Mobile electrons in LaMg₃Sb₃ [R3̄, rhombohedral] was studied in HSE06 with spin–orbit coupling, where its largest ratio of power factor to scattering time at 300 K equals 28 ×10¹⁰ W/(m K² s), its largest ratio of power factor to scattering time at 600 K equals 46 ×10¹⁰ W/(m K² s) and its largest ratio of power factor to scattering time at 900 K equals 59 ×10¹⁰ W/(m K² s).

CsBrF [I4/mmm, tetragonal] was studied in r2SCAN+rVV10, where its root-mean-square displacement of Cs along one axis at 298 K equals 0.157 Å, its root-mean-square displacement of Br along one axis at 298 K equals 0.163 Å and its root-mean-square displacement of F along one axis at 298 K equals 0.170 Å.

MgSb2Se4 [C2/m] was studied in HSE06 with spin–orbit coupling, where its intrinsic Seebeck coefficient at 600 K with DOS scattering equals -863 μV/K and its intrinsic Seebeck coefficient at 900 K with DOS scattering equals -580 μV/K.

Within DFT-r2SCAN, V₂Co₂GaSb [I4̄2d, tetragonal] (at 600 kelvin) is found to have a median MFP of heat-carrying phonons of 36 nm, a median group velocity of heat-carrying phonons of 3.1 km/s and a median phonon scattering time for heat-carrying modes of 11 ps.

Within HSE06 with spin–orbit coupling, ScAl₃C₃ [P6₃/mmc, hexagonal] is found to have a ratio of a-axis electrical conductivity to relaxation time at 600 K without doping of 0.0043 ×10¹⁸ per Ω m s, a ratio of a-axis electrical conductivity to relaxation time at 900 K without doping of 0.089 ×10¹⁸ per Ω m s, an undoped electrical conductivity over relaxation time along the c axis at 600 K of 0.0075 ×10¹⁸ per Ω m s and an undoped electrical conductivity over relaxation time along the c axis at 900 K of 0.14 ×10¹⁸ per Ω m s.

Within r2SCAN+U, FeTaMoO₆ [P4₂nm, tetragonal] is found to have a root-mean-square displacement of Fe along one axis at 0 K of 0.042 Å, a root-mean-square displacement of Ta along one axis at 0 K of 0.031 Å, a root-mean-square displacement of Mo along one axis at 0 K of 0.033 Å and a root-mean-square displacement of O along one axis at 0 K of 0.055 Å.

Ca2RuSbO6 [P21/c] was studied in DFT-r2SCAN (remark: without LO-TO splitting), where its maximum zone-center phonon frequency (no LO-TO splitting) equals 666 cm-1.

BaGa₂Se₄ [Cccm, orthorhombic] was studied in DFT-r2SCAN, where its temperature derivative of the energy gap at 300 K equals -0.48 meV/K, its zero-point motion correction to the bandgap equals -97 meV, its band gap renormalization at 300 K equals -197 meV, its band gap shift ΔEg at 300 K relative to 0 K equals -100 meV and its average electronic contribution to the dielectric constant equals 5.50.

Within r2SCAN and r2SCAN+rVV10, ZnInAlTeSe₃ [P1, triclinic] is found to have a highest longitudinal-optic (LO) polar mode frequency of 373 cm-1.

Within r2SCAN with spin–orbit coupling, mobile electrons in SrZr₄(PO₄)₆ [R3̄, rhombohedral] (remark: The electrons are so heavy that they may hop rather than move in bands, which the calculation assumes) is found to have a 300 K Seebeck coefficient when doped to 1e+18 carriers per cubic centimeter of -727 μV/K, a 300 K Seebeck coefficient when doped to 1e+19 carriers per cubic centimeter of -529 μV/K, a 300 K Seebeck coefficient when doped to 1e+20 carriers per cubic centimeter of -330 μV/K and a 300 K Seebeck coefficient when doped to 1e+21 carriers per cubic centimeter of -123 μV/K.

Within r2SCAN+rVV10, Ag₂Ga₂TeSe₃ [C2, monoclinic] (at 300 kelvin) is found to have an a-axis phonon thermal conductivity κph of 0.63 W/(m·K), a lattice thermal conductivity along the b axis of 0.63 W/(m·K) and a lattice thermal conductivity along the c axis of 0.70 W/(m·K).

Within DFT-r2SCAN, thortveitite-type Y₂Si₂O₇ is found to have an average electronic contribution to the dielectric constant of 3.10, an average total dielectric constant (electronic + ionic) of 8.6, an average polar optical phonon energy ħω_po of 73 meV and an average phonon energy of 56 meV.